First-principles data

Rb3Ac3NpSe8 in R-3m | r2SCAN+rVV10 | avg. Bader charge (Rb) 0.81 e | avg. Bader charge (Ac) 2.01 e | avg. Bader charge (Np) 1.94 e | avg. Bader charge (Se) -1.30 e
CoRh6Pd in C2/m | DFT-r2SCAN | avg. Bader charge (Co) 0.49 e | avg. Bader charge (Rh) -0.07 e | avg. Bader charge (Pd) -0.10 e
Sc4Mg5Zr4 in No. 87 | DFT-r2SCAN | avg. Bader charge (Sc) 0.71 e | avg. Bader charge (Mg) 0.11 e | avg. Bader charge (Zr) -0.85 e
TbCuIn in P-62m | DFT-r2SCAN | avg. Bader charge (Tb) 1.47 e | avg. Bader charge (Cu) -0.99 e | avg. Bader charge (In) -0.48 e
Ni2IrInB in P4/mmm | DFT-r2SCAN | avg. Bader charge (Ni) 0.07 e | avg. Bader charge (Ir) -0.76 e | avg. Bader charge (In) 0.81 e | avg. Bader charge (B) -0.19 e
Ba4PtAu in No. 123 | DFT-r2SCAN | avg. Bader charge (Ba) 1.01 e | avg. Bader charge (Pt) -2.12 e | avg. Bader charge (Au) -1.92 e
Y3RhPt2InSn2 in No. 38 | DFT-r2SCAN | avg. Bader charge (Y) 1.74 e | avg. Bader charge (Rh) -1.24 e | avg. Bader charge (Pt) -1.86 e | avg. Bader charge (In) -0.05 e | avg. Bader charge (Sn) -0.10 e
CeAg2ZnF8 in No. 2 | DFT-r2SCAN | avg. Bader charge (Ag) 0.85 e | avg. Bader charge (Ce) 2.64 e | avg. Bader charge (Zn) 1.51 e | avg. Bader charge (F) -0.73 e
BiFeF6 in No. 148 | r2SCAN+U | avg. Bader charge (Bi) 2.32 e | avg. Bader charge (Fe) 2.16 e | avg. Bader charge (F) -0.75 e
Ni2ZnIn2 in No. 164 | DFT-r2SCAN | avg. Bader charge (Ni) -0.41 e | avg. Bader charge (Zn) 0.20 e | avg. Bader charge (In) 0.31 e
V2CrGa2 in No. 12 | DFT-r2SCAN | avg. Bader charge (V) 0.56 e | avg. Bader charge (Cr) 0.18 e | avg. Bader charge (Ga) -0.65 e
La4Mn3TiO12 in No. 2 | r2SCAN+U | avg. Bader charge (La) 2.15 e | avg. Bader charge (Mn) 1.71 e | avg. Bader charge (Ti) 2.35 e | avg. Bader charge (O) -1.34 e
Sr2YPdO6 in No. 225 | DFT-r2SCAN | avg. Bader charge (Sr) 1.65 e | avg. Bader charge (Y) 2.17 e | avg. Bader charge (Pd) 1.70 e | avg. Bader charge (O) -1.19 e
Cs2Mn(AsO4)(CO3) in No. 11 | r2SCAN+U | avg. Bader charge (Cs) 0.90 e | avg. Bader charge (Mn) 1.84 e | avg. Bader charge (C) 2.35 e | avg. Bader charge (As) 2.78 e | avg. Bader charge (O) -1.25 e
Cs2UTe4 in No. 139 | r2SCAN+rVV10 | avg. Bader charge (Cs) 0.79 e | avg. Bader charge (U) 1.70 e | avg. Bader charge (Te) -0.82 e
Zn8Si in I4/mmm | DFT-r2SCAN | avg. Bader charge (Zn) 0.05 e | avg. Bader charge (Si) -0.44 e